amorphous In35Sn35Al30 oxide by DFT-r2SCAN (remark: a learned potential made the glass) => static dielectric constant 13.5
a-In0.63Al0.29Zn0.08O1.46 by r²SCAN with HSE06's shift (remark: a learned potential made the glass) => refractive index at 633 nm 1.980
a-Ge17Se72Te11 by r²SCAN with HSE06's shift (remark: a learned potential made the glass) => refractive index at 1550 nm 2.689
a-Zr0.36Ti0.27Hf0.22Y0.15O1.925 by r²SCAN+rVV10 (remark: a learned potential made the glass) => density 5.888 g/cm³, Young's modulus 130 GPa, mean coordination of the cations 6.29, mean bond length 2.108 Å, formation energy -3.61 eV/atom
a-Y0.54Si0.27Ti0.12Hf0.07O1.73 by r²SCAN with HSE06's shift (remark: a learned potential made the glass) => calculated Tauc gap 4.95 eV, refractive index at 633 nm 1.907
amorphous Ge45Te39Se16 by DFT-r2SCAN (remark: a learned potential made the glass) => static dielectric constant 23.8
amorphous Al86Y14 oxide by r²SCAN+rVV10 (remark: a learned potential made the glass) => density 3.479 g/cm³, Young's modulus 138 GPa, mean coordination of the cations 4.70, mean bond length 1.898 Å, formation energy -3.32 eV/atom
a-Ge17S9Se20Te54 by r²SCAN with HSE06's shift (remark: a learned potential made the glass) => refractive index at 1550 nm 3.769